Computed values

- AlB<sub>7</sub>P<sub>8</sub> (P-6m2, no. 187): PBE+D3(BJ) ΔH<sub>f</sub> 0.30 eV atom⁻¹
- GaTaP (P-62m, no. 189), +1.5% [0001] uniaxial strain: DFT-PBEsol a 6.884 angstrom, lattice parameter c 3.395 angstrom, crystal density 10.07 g/cm3, average nearest-neighbour interatomic distance 2.580 angstrom, minimum first-shell coordination distance d<sub>min</sub> of P 2.517 angstrom, longest P–neighbour distance in the first coordination sphere 2.718 angstrom
- CrWTaN<sub>3</sub> (P-6, no. 174): MACE-MPA-0 (machine-learned potential) min. optical phonon freq. at Γ (imag. as negative) 23.92 cm-1
- TiTaNb2 (Pmmm): PET-OMAD-S (machine-learned potential) G<sub>Hill</sub> 19.92 GPa, Young's modulus E in the Hill approximation 57.08 GPa, polycrystalline Poisson's ratio ν (Hill average) 0.432, longitudinal acoustic velocity (polycrystalline average) 4.092 km/s, v<sub>t</sub> (polycrystal) 1.412 km/s, elastic Debye temperature θ<sub>D</sub> 185.1 K
- AlInScN<sub>3</sub> (I4mm, no. 107): PET-OMAD-S (machine-learned potential) average volume per atom 10.8 Å^3/atom
- NdMg<sub>4</sub>Ca (F-43m, no. 216): MACE-MPA-0 (machine-learned potential) (remark: not the ground state) average volume per atom 28.0 Å^3/atom
- columbite titanium dioxide: DFT (LDA) direction-averaged hole mass m<sub>h</sub> (harmonic mean) 1.436 m_0; vs measured: TiO2 (anatase, I41/amd): hole mass = 0.8 m_e (298 K)
- VScAs<sub>2</sub>Cl<sub>2</sub> (Pm, no. 6): PBE+D3(BJ) crystal density 4.120 g/cm3, average nearest-neighbour interatomic distance 2.426 angstrom, a 6.032 angstrom, unit-cell parameter b 3.449 angstrom, lattice parameter c 6.133 angstrom, angle between the a and c axes of the conventional cell 90.80 °
- NaNbO3 (R3c), +2.4% biaxial strain in the (0001) plane: HSEsol calculated bandgap 3.94 eV; vs measured: unstrained NaNbO3 (Pbcm): band gap = 3.26 eV
- GaSc<sub>2</sub>YN<sub>4</sub> (I4/mmm, no. 139): DFT-PBEsol elastic stiffness c13 135.4 GPa, elastic stiffness c33 385.3 GPa, elastic stiffness c44 128.2 GPa, polycrystalline Poisson's ratio ν (Hill average) 0.240, longitudinal acoustic velocity (polycrystalline average) 8.131 km/s, v<sub>t</sub> (polycrystal) 4.753 km/s
- Cu2GaBS4 (I-4): PET-OMAD-S (machine-learned potential) elastic stiffness c44 61.72 GPa, polycrystalline Poisson's ratio ν (Hill average) 0.301, longitudinal acoustic velocity (polycrystalline average) 6.053 km/s, v<sub>t</sub> (polycrystal) 3.231 km/s, elastic Debye temperature θ<sub>D</sub> 427.1 K
- GaInPAs (P3m1, no. 156), (11-20) in-plane biaxial strain of +1%, no out-of-plane cell relaxation: PET-OMat-S+D3(BJ) (machine-learned potential) strain energy 2.246 meV/atom, average in-plane stress (σ<sub>xx</sub> + σ<sub>yy</sub>)/2 (tensile > 0) 1.472 GPa